First-principles data

* Bi2SnLiSb (R-3m, no. 166): r2SCAN+rVV10 ρ 7.40 g/cc, formation energy ΔE_cp relative to the most competing phases 24 meV atom⁻¹, E_coh 2.77 eV per atom, N(E_F) 0.063 per eV per atom
* Ti2B2C (Cmcm, no. 63): r2SCAN ρ 4.89 g/cc, formation energy ΔE_cp relative to the most competing phases 190 meV atom⁻¹, E_coh 6.74 eV per atom, N(E_F) 0.19 per eV per atom
* Sn2CuPtRhZr2 (R3m, no. 160): r2SCAN+rVV10 ρ 9.93 g/cc, formation energy ΔE_cp relative to the most competing phases 52 meV atom⁻¹, E_coh 5.81 eV per atom
* TaZr3Sc3N8 (C2/m, no. 12): r2SCAN ρ 6.36 g/cc, formation energy ΔE_cp relative to the most competing phases 32 meV atom⁻¹, E_coh 6.93 eV per atom, N(E_F) 0.15 per eV per atom
* K2IrTaO6 (Fm-3m): r2SCAN ρ 7.43 g/cc, formation energy ΔE_cp relative to the most competing phases 37 meV atom⁻¹, E_coh 5.42 eV per atom, N(E_F) 0.19 per eV per atom
* WTiSi4 (P4/mmm, no. 123): r2SCAN ρ 6.96 g/cc, formation energy ΔE_cp relative to the most competing phases 91 meV atom⁻¹, E_coh 5.56 eV per atom, N(E_F) 0.29 per eV per atom
* Ir5In3S12 (Imma, no. 74): r2SCAN+rVV10 ρ 6.97 g/cc, formation energy ΔE_cp relative to the most competing phases 44 meV atom⁻¹, E_coh 4.68 eV per atom
* ReLiC (F-43m, no. 216): r2SCAN ρ 11.50 g/cc, formation energy ΔE_cp relative to the most competing phases 557 meV atom⁻¹, E_coh 5.10 eV per atom, N(E_F) 0.18 per eV per atom
* W4RuMg3Ba8O24 (Pm-3m, no. 221): r2SCAN+U ρ 7.47 g/cc
* LiRb3Br4 (P4/nmm, no. 129): r2SCAN+rVV10 ρ 3.42 g/cc, formation energy ΔE_cp relative to the most competing phases 16 meV atom⁻¹, E_coh 3.17 eV per atom
* Y2GeTe7 (Cmmm): optB86b-vdW ρ 6.44 g/cc, formation energy ΔE_cp relative to the most competing phases 46 meV atom⁻¹, N(E_F) 0.29 per eV per atom
* ZnMg2F6 (P42/mnm, no. 136): r2SCAN ρ 3.80 g/cc, formation energy ΔE_cp relative to the most competing phases 1 meV atom⁻¹, E_coh 4.55 eV per atom